{"formula": "FeNbF6", "sg": "Fm-3m", "xc": "PET-OMat-S (machine-learned potential)", "modulus of rigidity (Hill average) [GPa]": 22.88, "Hill-averaged Young's modulus [GPa]": 62.07, "single-crystal elastic constant C11 [GPa]": 157.3, "single-crystal elastic constant C12 [GPa]": 29.48, "single-crystal elastic constant C44 [GPa]": 9.55, "polycrystalline Poisson's ratio ν (Hill average)": 0.356}
{"formula": "ScNiF6", "sg": "R-3", "xc": "PET-OMat-S (machine-learned potential)", "remark": "doubtful: the cell is unstable against strain in DFT", "modulus of rigidity (Hill average) [GPa]": 30.44, "Hill-averaged Young's modulus [GPa]": 64.69, "polycrystalline Poisson's ratio ν (Hill average)": 0.062, "longitudinal sound speed in the polycrystalline material [km s⁻¹]": 4.464, "transverse wave speed cT in a polycrystalline solid [km s⁻¹]": 3.050, "θD from elastic constants [K]": 412.4}
{"formula": "CaTiNiAs2", "sg": "I-4m2", "xc": "PET-OMat-S (machine-learned potential)", "modulus of rigidity (Hill average) [GPa]": 19.30, "Hill-averaged Young's modulus [GPa]": 52.79, "single-crystal elastic constant C11 [GPa]": 107.8, "single-crystal elastic constant C12 [GPa]": 61.00, "single-crystal elastic constant C13 [GPa]": 50.10, "single-crystal elastic constant C33 [GPa]": 75.92}
{"formula": "CdHgZn3Se5", "sg": "R3m", "xc": "PBEsol", "modulus of rigidity (Hill average) [GPa]": 21.08, "Hill-averaged Young's modulus [GPa]": 56.38, "single-crystal elastic constant C11 [GPa]": 84.42, "single-crystal elastic constant C12 [GPa]": 44.30, "single-crystal elastic constant C13 [GPa]": 39.46}
{"formula": "rock-salt scandium arsenide", "sg": "Fm-3m", "xc": "r2SCAN", "modulus of rigidity (Hill average) [GPa]": 60.44, "Hill-averaged Young's modulus [GPa]": 148.5, "single-crystal elastic constant C11 [GPa]": 202.3, "single-crystal elastic constant C12 [GPa]": 35.83, "single-crystal elastic constant C44 [GPa]": 48.68, "maximum phonon frequency at Γ (simulation cell) [cm^-1]": 241.9}
{"formula": "Hg5ZnSe2Te4", "sg": "P3m1", "xc": "PET-OMAD-S (machine-learned potential)", "modulus of rigidity (Hill average) [GPa]": 13.14, "Hill-averaged Young's modulus [GPa]": 35.89, "single-crystal elastic constant C11 [GPa]": 66.52, "single-crystal elastic constant C12 [GPa]": 34.78, "single-crystal elastic constant C13 [GPa]": 30.89, "single-crystal elastic constant C33 [GPa]": 74.05}
{"formula": "Sr4Sn2TeSe5", "sg": "C2/m", "xc": "MACE-MPA-0 (machine-learned potential)", "modulus of rigidity (Hill average) [GPa]": 23.69, "Hill-averaged Young's modulus [GPa]": 59.25, "polycrystalline Poisson's ratio ν (Hill average)": 0.251, "longitudinal sound speed in the polycrystalline material [km s⁻¹]": 3.825, "transverse wave speed cT in a polycrystalline solid [km s⁻¹]": 2.207, "θD from elastic constants [K]": 230.8}
{"formula": "Cd3HgSn4S4", "sg": "Cm", "xc": "PET-OMat-S (machine-learned potential)", "modulus of rigidity (Hill average) [GPa]": 8.68, "Hill-averaged Young's modulus [GPa]": 23.25, "maximum phonon frequency at Γ (simulation cell) [cm^-1]": 238.0, "polycrystalline Poisson's ratio ν (Hill average)": 0.339, "longitudinal sound speed in the polycrystalline material [km s⁻¹]": 2.443, "transverse wave speed cT in a polycrystalline solid [km s⁻¹]": 1.206}
{"formula": "AgInSSe", "sg": "Cc", "xc": "PBEsol", "modulus of rigidity (Hill average) [GPa]": 15.25, "Hill-averaged Young's modulus [GPa]": 41.95, "polycrystalline Poisson's ratio ν (Hill average)": 0.376, "longitudinal sound speed in the polycrystalline material [km s⁻¹]": 3.751, "transverse wave speed cT in a polycrystalline solid [km s⁻¹]": 1.674, "θD from elastic constants [K]": 191.1}
{"formula": "Sc2SSe2", "sg": "Immm", "xc": "PBEsol", "modulus of rigidity (Hill average) [GPa]": 36.18, "Hill-averaged Young's modulus [GPa]": 88.85, "polycrystalline Poisson's ratio ν (Hill average)": 0.228, "longitudinal sound speed in the polycrystalline material [km s⁻¹]": 4.961, "transverse wave speed cT in a polycrystalline solid [km s⁻¹]": 2.945}
{"formula": "Na2ThP2", "sg": "P-3m1", "xc": "PET-OMat-S+D3(BJ) (machine-learned potential)", "modulus of rigidity (Hill average) [GPa]": 31.97, "Hill-averaged Young's modulus [GPa]": 80.23, "single-crystal elastic constant C11 [GPa]": 111.5, "single-crystal elastic constant C12 [GPa]": 33.31, "single-crystal elastic constant C13 [GPa]": 35.63, "single-crystal elastic constant C33 [GPa]": 69.76}
{"formula": "Ra2SO", "sg": "Imm2", "xc": "PBEsol", "modulus of rigidity (Hill average) [GPa]": 13.26, "Hill-averaged Young's modulus [GPa]": 36.05, "maximum phonon frequency at Γ (simulation cell) [cm^-1]": 331.1, "ΔE_mix vs. P63/mmc RaO and P63/mmc RaS [meV atom⁻¹]": 94.03, "polycrystalline Poisson's ratio ν (Hill average)": 0.360, "longitudinal sound speed in the polycrystalline material [km s⁻¹]": 2.900}